First-principles data

CsTi18B18O6N6 (P-62m, No. 189) by r2SCAN+rVV10 → ΔEf -1.75 eV per atom
LiSn2Te3 (P4/mmm, No. 123), (110) surface plane by r2SCAN+rVV10 → electron work function 4.99 eV
Ti13Se8S18 (P-3m1, No. 164) by r2SCAN+rVV10 → modulus of rigidity 28 GPa, modulus of elasticity 68 GPa
Ni5Sb4O15 (P21, No. 4) by HSE06 hybrid DFT → net magnetic moment μ 0.00 μB/atom
gadolinium monoxide (P3m1, No. 156) by r2SCAN meta-GGA → calculated band-gap energy 0.00 eV
Ba3AgTeO6Cl (P21/m, No. 11) by HSE06 hybrid DFT → calculated band-gap energy 2.45 eV
GdGe26Si26Sb (R3m, No. 160) by r2SCAN meta-GGA → atomic volume 21.7 A^3/atom
CuPd(NO3)4 (P21, No. 4) by r2SCAN+U+rVV10 (remark: the magnetic order is undecided) → net magnetic moment μ 0.06 μB/atom